First-principles data

| Compound | Symmetry | Method | Result |
|---|---|---|---|
| hexagonal scandium iron germanide ScFe6Ge6 | P6/mmm | r2SCAN | imaginary part of the dielectric constant due to interband transitions at 3 eV 17; imaginary part of the dielectric constant due to interband transitions at 5 eV 13 |
| tetragonal Sr2Pb3 intermetallic | P4/mbm | r2SCAN | imaginary part of the dielectric constant due to interband transitions at 3 eV 12; imaginary part of the dielectric constant due to interband transitions at 5 eV 5.4 |
| YSn3 | I4/mmm | r2SCAN | imaginary part of the dielectric constant due to interband transitions at 0.5 eV 98; imaginary part of the dielectric constant due to interband transitions at 0.75 eV 73; imaginary part of the dielectric constant due to interband transitions at 1 eV 64; imaginary part of the dielectric constant due to interband transitions at 1.25 eV 55; imaginary part of the dielectric constant due to interband transitions at 1.5 eV 33; imaginary part of the dielectric constant due to interband transitions at 2 eV 23 |
| monoclinic La2AuAl2 intermetallic | C2/m | r2SCAN | imaginary part of the dielectric constant due to interband transitions at 0.5 eV 72; imaginary part of the dielectric constant due to interband transitions at 0.75 eV 46; imaginary part of the dielectric constant due to interband transitions at 1 eV 32; imaginary part of the dielectric constant due to interband transitions at 1.25 eV 27; imaginary part of the dielectric constant due to interband transitions at 1.5 eV 23; imaginary part of the dielectric constant due to interband transitions at 2 eV 21 |
| trigonal cobalt aluminum germanide Co2Al2Ge | P-3m1 | r2SCAN | imaginary part of the dielectric constant due to interband transitions at 0.5 eV 37; imaginary part of the dielectric constant due to interband transitions at 0.75 eV 21; imaginary part of the dielectric constant due to interband transitions at 1 eV 10; imaginary part of the dielectric constant due to interband transitions at 1.25 eV 15; imaginary part of the dielectric constant due to interband transitions at 1.5 eV 15; imaginary part of the dielectric constant due to interband transitions at 2 eV 13 |
| Sc6MgAl5 | Cmmm | r2SCAN | imaginary part of the dielectric constant due to interband transitions at 0.5 eV 12; imaginary part of the dielectric constant due to interband transitions at 0.75 eV 12; imaginary part of the dielectric constant due to interband transitions at 1 eV 15; imaginary part of the dielectric constant due to interband transitions at 1.25 eV 23; imaginary part of the dielectric constant due to interband transitions at 1.5 eV 34; imaginary part of the dielectric constant due to interband transitions at 2 eV 29 |
| monoclinic Ba2AgAu6Bi intermetallic | C2/m | r2SCAN | imaginary part of the dielectric constant due to interband transitions at 3 eV 7.4; imaginary part of the dielectric constant due to interband transitions at 5 eV 4.7 |
| tetragonal yttrium magnesium iron carbide Y2MgFeC | P4/mmm | r2SCAN | imaginary part of the dielectric constant due to interband transitions at 3 eV 11; imaginary part of the dielectric constant due to interband transitions at 5 eV 5.2 |